Calculated properties

Ag5PaS5 (space group C2/m) by DFT (r2SCAN) -> average Bader volume per Ag atom 18.6 Å3, average Bader volume per Pa atom 18.5 Å3, average Bader volume per S atom 22.7 Å3
Ba2BiSbS5 (space group Cmc2_1) by r²SCAN+rVV10 -> average Bader volume per Ba atom 26.7 Å3, average Bader volume per Bi atom 22.8 Å3, average Bader volume per Sb atom 23.4 Å3, average Bader volume per S atom 30.3 Å3